First-principles data

crystal	symmetry	functional	result
AgI6LaRb2	P-3m1, no. 164	HSE06	calculated minimum direct energy gap 3.592 eV; harmonic mean of the directional hole effective masses 1.195 m_0
Al3As3InN	P3m1, no. 156	LC-ωPBE	calculated minimum direct energy gap 3.850 eV